{"compound": "HgO2", "space_group": "C2/m, monoclinic", "method": "r²SCAN+rVV10", "net spin moment [μ_B/atom]": 0.00}
{"compound": "GaVRu2", "space_group": "P4/mmm, tetragonal", "method": "r2SCAN", "net spin moment [μ_B/atom]": 0.00}
{"compound": "MnBa2IF5", "space_group": "Immm, orthorhombic", "method": "r2SCAN", "net spin moment [μ_B/atom]": 0.00}
{"compound": "enargite-type Cu3SbS4", "method": "r2SCAN", "net spin moment [μ_B/atom]": 0.00}
{"compound": "Zn3AgTlTe5", "space_group": "P1, triclinic", "method": "r²SCAN+rVV10", "net spin moment [μ_B/atom]": 0.00}
{"compound": "Rh2B", "space_group": "Pnnm, orthorhombic", "method": "r2SCAN", "net spin moment [μ_B/atom]": 0.00}
{"compound": "Ni2LaGe2", "space_group": "P4/nmm, tetragonal", "method": "r2SCAN", "net spin moment [μ_B/atom]": 0.00}
{"compound": "HgAgK2Cl6", "space_group": "P2_1/c, monoclinic", "method": "r²SCAN+rVV10", "net spin moment [μ_B/atom]": 0.00}
{"compound": "KMgPO4·H2O", "space_group": "Pmn2_1, orthorhombic", "method": "r²SCAN+rVV10", "net spin moment [μ_B/atom]": 0.00}
{"compound": "LiAsTeS", "space_group": "Cm", "method": "r²SCAN+D4", "net spin moment [μ_B/atom]": 0.00}
{"compound": "BiAgLi2O4", "space_group": "C2/c, monoclinic", "method": "r2SCAN", "net spin moment [μ_B/atom]": 0.00}
{"compound": "CoLiNa2O4", "space_group": "P-1, triclinic", "method": "r2SCAN", "remark": "the magnetic order is undecided", "net spin moment [μ_B/atom]": 0.25}
{"compound": "orthorhombic VBaS3", "space_group": "Cmc2_1, orthorhombic", "method": "r²SCAN+rVV10", "remark": "the magnetic order is undecided", "net spin moment [μ_B/atom]": 0.20}
{"compound": "IrNi3O6", "space_group": "R-3, rhombohedral", "method": "r²SCAN+U", "net spin moment [μ_B/atom]": 0.30}
{"compound": "SnPt2Tm", "space_group": "P6_3/mmc, hexagonal", "method": "PBE", "remark": "4f moments left out", "net spin moment [μ_B/atom]": 0.00}
{"compound": "UCdSr2O6", "space_group": "P2_1/c, monoclinic", "method": "r²SCAN+U", "net spin moment [μ_B/atom]": 0.00}
{"compound": "GeSi7", "space_group": "I-42m", "method": "PBE", "net spin moment [μ_B/atom]": 0.00}
{"compound": "VCrLiF6", "space_group": "P4_2nm, tetragonal", "method": "r2SCAN", "net spin moment [μ_B/atom]": 0.67}
{"compound": "ZnTiF6", "space_group": "R-3", "method": "r²SCAN+U", "net spin moment [μ_B/atom]": 0.00}
{"compound": "AgTe3", "space_group": "P2_1/c, monoclinic", "method": "r2SCAN", "net spin moment [μ_B/atom]": 0.00}
{"compound": "TiCeGeH", "space_group": "P4/nmm, tetragonal", "method": "PBE", "net spin moment [μ_B/atom]": 0.01}
{"compound": "CuAlTe2", "space_group": "P-4m2", "method": "r²SCAN+rVV10", "net spin moment [μ_B/atom]": 0.00}
{"compound": "VMn2NiO6", "space_group": "P1, triclinic", "method": "r²SCAN+U+rVV10", "net spin moment [μ_B/atom]": 0.00}
{"compound": "Sn2NaAs2", "space_group": "R-3m, rhombohedral", "method": "r2SCAN", "net spin moment [μ_B/atom]": 0.00}